Simulation summary

Formula & Space group & System & Functional & Remark & Result \\
\hline
orthorhombic WTiO4 & No. 65 & +2% equibiaxial strain in (010) & PET-OMat-S (machine-learned potential) & doubtful: it relaxed to a cell whose proportions differ from the given one's by over 8% & energy relative to the unstrained cell 13.17 meV/atom; mean in-plane stress, positive in tension 8.756 GPa \\
tetragonal MgGa2GeN4 & No. 82 & +0.75% equibiaxial strain in (001) & PBE & - & energy relative to the unstrained cell 0.822 meV/atom; mean in-plane stress, positive in tension 1.464 GPa \\
rocksalt lead selenide & No. 225 & under biaxial strain of +1% in the (111) plane, other dimensions fixed & PBEsol & - & energy relative to the unstrained cell 1.982 meV/atom; mean in-plane stress, positive in tension 1.138 GPa \\
trigonal CsRbCl2 & No. 164 & +2% equibiaxial strain in (0001) & vdW-DF-cx & - & energy relative to the unstrained cell 2.452 meV/atom; mean in-plane stress, positive in tension 0.502 GPa \\
rhombohedral CdZnO2 & No. 160 & -1.5% equibiaxial strain in (10-10) & PET-MAD-S 1.6 (machine-learned potential) & - & energy relative to the unstrained cell 2.783 meV/atom; mean in-plane stress, positive in tension -2.132 GPa \\
zinc-blende ZnSe & F-43m & +1.2% biaxial strain in the (001) plane & PET-MAD-S 1.6 (machine-learned potential) & - & energy relative to the unstrained cell 1.724 meV/atom; mean in-plane stress, positive in tension 0.968 GPa \\
defect chalcopyrite zinc gallium selenide & - & shear strain of +0.75% between the [110] and [001] directions & PET-OMat-S (machine-learned potential) & - & energy relative to the unstrained cell 0.132 meV/atom; shear stress 0.235 GPa \\
tetragonal Sr2ZrTiO6 & No. 87 & -0.75% equibiaxial strain in (100) & PBEsol & - & energy relative to the unstrained cell 1.727 meV/atom; mean in-plane stress, positive in tension -2.663 GPa \\
quartz-type gallium arsenate & - & +0.8% equibiaxial strain in (10-10) & PBEsol & - & energy relative to the unstrained cell 0.240 meV/atom; mean in-plane stress, positive in tension 0.578 GPa \\
tetragonal C3Si & No. 115 & under biaxial strain of +2% in the (001) plane, other dimensions fixed & GFN1-xTB (tight binding) & - & energy relative to the unstrained cell 13.30 meV/atom; mean in-plane stress, positive in tension 12.45 GPa \\
CdI2-type hafnium diselenide & - & -1% equibiaxial strain in (0001) & PET-MAD-S 1.6+D3(BJ) (machine-learned potential) & - & energy relative to the unstrained cell 2.127 meV/atom; mean in-plane stress, positive in tension -1.403 GPa \\
rocksalt barium sulfide & - & [001] axis strained uniaxially by -1% & PBEsol & - & energy relative to the unstrained cell 1.104 meV/atom; uniaxial stress, positive in tension -1.063 GPa \\
tetragonal Ni2AsBr & No. 115 & +3.6% [100] uniaxial strain, lateral dimensions fixed & MACE-MPA-0 (machine-learned potential) & - & energy relative to the unstrained cell 5.102 meV/atom; uniaxial stress, positive in tension 2.321 GPa \\
rhombohedral Ge3Si & No. 160 & +2.4% equibiaxial strain in (11-20) & SevenNet-0 (machine-learned potential) & - & energy relative to the unstrained cell 7.113 meV/atom; mean in-plane stress, positive in tension 2.033 GPa \\
MgCd2ZnS4 & P3m1 & +0.8% uniaxial strain along [11-20] & PET-OMat-S (machine-learned potential) & - & energy relative to the unstrained cell 0.269 meV/atom; uniaxial stress, positive in tension 0.441 GPa \\
tetragonal Sr3Hf2ZrO9 & No. 123 & under biaxial strain of +3% in the (001) plane, other dimensions fixed & SevenNet-l3i5 (machine-learned potential) & - & energy relative to the unstrained cell 30.09 meV/atom; mean in-plane stress, positive in tension 10.36 GPa \\